Simulation summary

SnInS2Br [P21/m], sheet, 2 layers
functional: HSE06
valence band maximum below the vacuum level: 6.66 eV

Bi3InSb2Te9, neutral Te vacancy (site 2 of 9) in a sheet, 30-atom cell
functional: HSE06
remark: doubtful
valence band maximum below the vacuum level: 4.74 eV

lanthanum fluoroselenide (LaSeF) [P63/mmc], (11-20)-oriented surface, slab thickness = 6.3 Å
functional: PBEsol
valence band maximum below the vacuum level: 4.62 eV

In2GaP2Sb(100) slab [I-4m2], slab thickness = 10.5 Å
functional: LDA
valence band maximum below the vacuum level: 4.69 eV

BaVSn2F8(010) slab [P-1], slab thickness = 11.0 Å
functional: r2SCAN
valence band maximum below the vacuum level: 3.19 eV

Ba2SeTe(010) slab [Pmmn], slab thickness = 10.2 Å
functional: SCAN+rVV10
valence band maximum below the vacuum level: 4.36 eV

Ba5P4(001) slab [Cmce], slab thickness = 16.7 Å
functional: r2SCAN
valence band maximum below the vacuum level: 2.09 eV

Rb2VSe5(001) slab [C2], slab thickness = 9.8 Å
functional: PBEsol
remark: not the ground state
valence band maximum below the vacuum level: 4.21 eV